Calculated properties

Within PBE+D3, AlBNAs (P-6m2) (under biaxial strain of +1% in the (0001) plane, other dimensions fixed) is found to have a hole mass (harmonic mean over directions) of 1.081 m_e, an energy relative to the unstrained cell of 4.833 meV/atom and a mean in-plane stress, positive in tension of 4.811 GPa.